compound; symmetry; system; functional; mean B–C bond length (3 bonds, defect B atom nearest to C) [Å]; mean B–Si bond length (3 bonds, defect B atom nearest to Si) [Å]
4H-carborundum; P6_3mc, hexagonal; complex of a boron-for-silicon substitution and a boron-for-carbon substitution, 4H polytype, charge 0, Cs symmetry; PBEsol at r2SCAN's lattice; 1.639; 1.933